Calculated properties

PET-MAD-S 1.6 (machine-learned potential) run on GaAl5P3As3 [Cm, monoclinic] finished: shear modulus (Hill average) = 43.28 GPa, Young's modulus (Hill average) = 108.3 GPa, highest zone-centre vibration of the computed cell = 415.4 cm⁻¹, energy of mixing from Al2PAs and Ga2PAs in the R3m structure = 3.028 meV/atom, Poisson's ratio (Hill average) = 0.251, Vickers hardness (empirical estimate) = 6.536 GPa